First-principles data

At the PET-MAD-S 1.6 (machine-learned potential) level, Mg4S3Te [#6] shows a V/N of 25.1 A^3/atom.
According to PBEsol, Co10Pd5Ni [#6] (+1% strain applied along the [001] axis) has a V/N of 11.9 A^3/atom.
At the PBE level, ZrWO5 [#25] (pressure: 10 GPa) shows a V/N of 12.6 A^3/atom.
According to PBE, CdMgTe2 [#123] has a V/N of 28.1 A^3/atom.
According to PET-OMAD-S (machine-learned potential), MgZnSi2O6 [#146] (-1.2% strain applied along the [11-20] axis) has a V/N of 8.9 A^3/atom.
According to PBE+D3(BJ), AlB7N8 [#35] (-1% strain applied along the [001] axis) has a V/N of 9.3 A^3/atom.
According to r2SCAN, gamma-Ge3N4 (+1.5% equibiaxial strain in (001)) has a V/N of 10.1 A^3/atom.
At the r2SCAN level, Sc2GaN3 [#71] (pressure: 5 GPa) shows a V/N of 10.6 A^3/atom.
According to PET-OMat-S (machine-learned potential), In2GaAlSb4 [#82] has a V/N of 33.1 A^3/atom.
According to PET-OMAD-S (machine-learned potential), GePb4C5 [#160] has a V/N of 17.0 A^3/atom.
At the PET-OMat-S (machine-learned potential) level, InAlNSb [#156] (+2% strain applied along the [0001] axis) shows a V/N of 22.4 A^3/atom.
According to rev-vdW-DF2, SnC [P-6m2] has a V/N of 18.9 A^3/atom.